The initial uptake of MoO2Br2 with no inhibitor on amorphous Si3N4 with NH2 and NH site densities of 4.3 and 4.3 nm⁻², respectively, vs. amorphous SiO2 with an OH site density of 4.1 nm⁻² (precursor at 10 Pa) was studied in transition-state theory on r²SCAN+rVV10 (no better than guessing on published processes) (remark: this method missed its lab check on sticking probabilities; first steps on ideal surfaces, not a film's selectivity; one patch of a glass that a learned potential made; the limits are for a further step that takes 1 s or no time; the slab has a lower form; this approach missed its lab check on selectivity), where its lower limit of log10 of the uptake rate on Si3N4 over that on SiO2 at 250 °C equals 2.2, its lower limit of log10 of the uptake rate on Si3N4 over that on SiO2 at 400 °C equals 2.8, its lower limit of log10 of the uptake rate on Si3N4 over that on SiO2 at 550 °C equals 3.0, its upper end of the estimated range of log10 of the Si3N4-to-SiO2 uptake rate ratio at 250 °C equals 4.6, its upper end of the estimated range of log10 of the Si3N4-to-SiO2 uptake rate ratio at 400 °C equals 4.7 and its upper end of the estimated range of log10 of the Si3N4-to-SiO2 uptake rate ratio at 550 °C equals 4.6.